DFT results

short-circuited TaN(111)/Pca2_1-Hf0.5Zr0.5O2(001)/TaN(111) heterostructure with each electrode terminated by its Ta plane, 8 cation planes thick, ordered alloy, rock-salt TaN strained to fit the film, abrupt single-domain model, polarization counted from cubic fluorite, with 1/2 O added for each outermost cation at its top interface, polarized toward the top interface
functional: r²SCAN+rVV10
remark: not checked against measurements; an electrode reconstructed; an electrode reconstructed in the reference capacitor
change in electron barrier height at the top interface relative to the stoichiometric interface: -0.76 eV

short-circuited TiN(111)/Pca2_1-ZrO2(001)/TiN(111) heterostructure with each electrode terminated by its Ti plane, 8 cation planes thick, rock-salt TiN strained to fit the film, abrupt single-domain model, polarization counted from cubic fluorite, with 1/2 O removed and 1/2 N added for each outermost cation at its top interface, polarized toward the top interface
functional: RPBE on r²SCAN+rVV10 geometries
remark: not checked against measurements; a band edge is near the Fermi level in r2SCAN+rVV10, so carriers may spill into the film; electrons in the film probably pin an interface's barrier; a band edge is near the Fermi level in r2SCAN+rVV10, so carriers may spill into the film in the reference capacitor; electrons in the film probably pin an interface's barrier in the reference capacitor
change in electron barrier height at the top interface relative to the stoichiometric interface: -0.07 eV

a shorted capacitor of polar (Pca21) Hf0.5Zr0.5O2 (001) between Ti-ended TiN(111) electrodes, 8 cation planes thick, ordered alloy, rock-salt TiN strained to fit the film, abrupt single-domain model, polarization counted from cubic fluorite, with 1/2 O removed and 1/2 F added for each outermost cation at its top interface, polarized toward the top interface
functional: r²SCAN+rVV10
remark: not checked against measurements; the reference film became distorted at an interface
change in electron barrier height at the top interface relative to the stoichiometric interface: 0.38 eV

a shorted capacitor of polar (Pca21) ZrO2 (001) between Mo(110) electrodes, 8 cation planes thick, bcc Mo strained to fit the film, abrupt single-domain model, polarization counted from cubic fluorite, with 1/2 O removed and 1/2 N added for each outermost cation at its top interface, polarized toward the top interface
functional: TASK on r²SCAN+rVV10 geometries
remark: not checked against measurements
change in electron barrier height at the top interface relative to the stoichiometric interface: -0.92 eV

short-circuited Pt/o-Hf0.5Zr0.5O2/Pt heterostructure (polar Pca2_1 phase, all layers (111)-oriented), 6 cation planes thick, ordered alloy, fcc Pt strained to fit the film, abrupt single-domain model, polarization counted from cubic fluorite, with 1/2 O removed and 1/2 N added for each outermost cation at its top interface, polarized away from the top interface
functional: RPBE on r²SCAN+rVV10 geometries
remark: not checked against measurements; an electrode reconstructed in the reference capacitor
change in electron barrier height at the top interface relative to the stoichiometric interface: -0.31 eV

short-circuited W(110)/HfO2(001)/W(110) capacitor with a polar Pca2_1 film, 8 cation planes thick, bcc W strained to fit the film, abrupt single-domain model, polarization counted from cubic fluorite, with 1/2 N added for each outermost cation at its top interface, polarized away from the top interface
functional: r²SCAN+rVV10
remark: not checked against measurements
change in electron barrier height at the top interface relative to the stoichiometric interface: 0.09 eV

wurtzite Al0.67Sc0.33N(0001) film sandwiched between two Mo(110) electrodes under short-circuit boundary conditions, 8 cation planes thick, ordered alloy with zigzag chains of the rarer cation, bcc Mo strained to fit the film, single domain, with 1/3 O added for each outermost cation at its top interface, polarized away from the top interface
functional: PBEsol on r²SCAN+rVV10 geometries
remark: not checked against measurements; an interface reacted
change in electron barrier height at the top interface relative to the stoichiometric interface: 0.31 eV

wurtzite AlN(0001) film sandwiched between two Pt(111) electrodes under short-circuit boundary conditions, 8 cation planes thick, fcc Pt strained to fit the film, abrupt single-domain model, with 1/3 N removed and 1/3 O added for each outermost cation at its top interface, polarized away from the top interface
functional: RPBE on r²SCAN+rVV10 geometries
remark: not checked against measurements; an electrode reconstructed; an electrode reconstructed in the reference capacitor
change in electron barrier height at the top interface relative to the stoichiometric interface: -0.09 eV

wurtzite Al0.67Sc0.33N(0001) film sandwiched between two Pt(111) electrodes under short-circuit boundary conditions, 8 cation planes thick, ordered alloy with zigzag chains of the rarer cation, fcc Pt strained to fit the film, abrupt single-domain model, with Sc in place of all the outermost cations at its top interface, polarized away from the top interface
functional: r²SCAN+rVV10
remark: not checked against measurements
change in electron barrier height at the top interface relative to the stoichiometric interface: 0.42 eV

short-circuited W(110)/ZrO2(001)/W(110) capacitor with a polar Pca2_1 film, 8 cation planes thick, bcc W strained to fit the film, abrupt single-domain model, polarization counted from cubic fluorite, with 1/2 O removed for each outermost cation at its top interface, polarized away from the top interface
functional: r²SCAN+rVV10
remark: not checked against measurements
change in electron barrier height at the top interface relative to the stoichiometric interface: -0.20 eV

a shorted capacitor of polar (Pca21) Hf0.5Zr0.5O2 (001) between Mo(110) electrodes, 8 cation planes thick, ordered alloy, bcc Mo strained to fit the film, abrupt single-domain model, polarization counted from cubic fluorite, with La in place of all the outermost cations and 1/2 O removed for each outermost cation at its top interface, polarized toward the top interface
functional: PBEsol on r²SCAN+rVV10 geometries
remark: not checked against measurements
change in electron barrier height at the top interface relative to the stoichiometric interface: 0.04 eV

short-circuited Ru(0001)/ZrO2(111)/Ru(0001) capacitor with a polar Pca2_1 film, 6 cation planes thick, hcp Ru strained to fit the film, abrupt single-domain model, polarization counted from cubic fluorite, with 1/2 O removed and 1/2 F added for each outermost cation at its top interface, polarized away from the top interface
functional: r²SCAN+rVV10
remark: not checked against measurements
change in electron barrier height at the top interface relative to the stoichiometric interface: -0.22 eV

short-circuited IrO2(100)/Pca2_1-Hf0.5Zr0.5O2(001)/IrO2(100) heterostructure with each electrode terminated by its O plane, 8 cation planes thick, ordered alloy, rutile IrO2 strained to fit the film, abrupt single-domain model, polarization counted from cubic fluorite, with 1/2 O removed and 1/2 F added for each outermost cation at its top interface, polarized toward the top interface
functional: PBEsol on r²SCAN+rVV10 geometries
remark: not checked against measurements; an electrode reconstructed; the film became distorted at an interface; the reference film became distorted at an interface
change in electron barrier height at the top interface relative to the stoichiometric interface: 0.12 eV

short-circuited Ru(0001)/Hf0.5Zr0.5O2(111)/Ru(0001) capacitor with a polar Pca2_1 film, 6 cation planes thick, ordered alloy, hcp Ru strained to fit the film, abrupt single-domain model, polarization counted from cubic fluorite, with Sr in place of all the outermost cations and 1 O removed for each outermost cation at its top interface, polarized toward the top interface
functional: PBEsol on r²SCAN+rVV10 geometries
remark: not checked against measurements; rough, as the potential in the film isn't linear
change in electron barrier height at the top interface relative to the stoichiometric interface: 0.67 eV

short-circuited Ir/o-Hf0.5Zr0.5O2/Ir heterostructure (polar Pca2_1 phase, all layers (111)-oriented), 6 cation planes thick, ordered alloy, fcc Ir strained to fit the film, abrupt single-domain model, polarization counted from cubic fluorite, with 1/2 O added and 1/2 H added for each outermost cation at its top interface, polarized away from the top interface
functional: LDA on r²SCAN+rVV10 geometries
remark: not checked against measurements
change in electron barrier height at the top interface relative to the stoichiometric interface: 0.39 eV

wurtzite Al0.67Sc0.33N(0001) film sandwiched between two W(110) electrodes under short-circuit boundary conditions, 8 cation planes thick, ordered alloy with zigzag chains of the rarer cation, bcc W strained to fit the film, abrupt single-domain model, with 2/3 N added for each outermost cation at its top interface, polarized away from the top interface
functional: TASK on r²SCAN+rVV10 geometries
remark: not checked against measurements; an electrode reconstructed
change in electron barrier height at the top interface relative to the stoichiometric interface: 1.05 eV

short-circuited W(110)/Hf0.5Zr0.5O2(001)/W(110) capacitor with a polar Pca2_1 film, 8 cation planes thick, ordered alloy, bcc W strained to fit the film, abrupt single-domain model, polarization counted from cubic fluorite, with 1 O added for each outermost cation at its top interface, polarized toward the top interface
functional: RPBE on r²SCAN+rVV10 geometries
remark: not checked against measurements
change in electron barrier height at the top interface relative to the stoichiometric interface: -0.56 eV

Pt(001)/P4mm-PbTiO3(001)/Pt(001) junction in short circuit, 17 cation planes thick, ending in PbO, fcc Pt strained to fit the film, abrupt single-domain model, with Ba in place of all the outermost cations at its top interface, polarized toward the top interface
functional: TASK on r²SCAN+rVV10 geometries
remark: not checked against measurements; carriers spilled into the film in r2SCAN+rVV10, so barriers and fields reflect a pinned band edge, not the interface
change in electron barrier height at the top interface relative to the stoichiometric interface: -1.09 eV